DFT results

compound	space group	case	functional	result
cubic copper (Cu)	Fm-3m	gallium impurity atom on the (111) facet, Ga adsorbed at a threefold hcp site on the terrace, one every 7.6 Å along the step direction, unreconstructed (332) vicinal with 11.7 Å wide terraces and close-packed type-B steps (triangular microfacets)	PBEsol	height h above the ideal (unrelaxed) terrace 1.87 Å; shortest Ga-Cu interatomic distance 2.43 Å
cubic elemental rhodium (Rh)	Fm-3m	silver impurity atom on the (111) facet, (332) vicinal, no reconstruction, step B (close-packed, triangular microfacet), 12.3 Å terraces, Ag_ad on the terrace (fcc hollow), 1 Ag/8.0 Å of step	PBEsol	height h above the ideal (unrelaxed) terrace 2.10 Å; shortest Ag-Rh interatomic distance 2.68 Å
cubic aluminium (Al)	Fm-3m	adsorbed O* on the (111) facet, O in a mid-terrace fcc site on unreconstructed vicinal (332), coordinated to 3 terrace Al, close-packed B-type steps (triangular microfacet), terrace width 13.1 Å, one O per 8.5 Å of step	PBEsol	height h above the ideal (unrelaxed) terrace 0.84 Å; shortest O-Al interatomic distance 1.85 Å
hexagonal elemental ruthenium (Ru)	P6_3/mmc	adsorbed I* on the (0001) facet, A-type step (close-packed, square microfacet) on the unreconstructed stepped (01-19) surface, terraces averaging 10.5 Å in width between alternating A- and B-type steps, I adsorbed in an fcc hollow at the terrace center, coordinated to 3 terrace Ru, 1 I per 8.1 Å of step length	PBEsol	height h above the ideal (unrelaxed) terrace 2.13 Å; shortest I-Ru interatomic distance 2.68 Å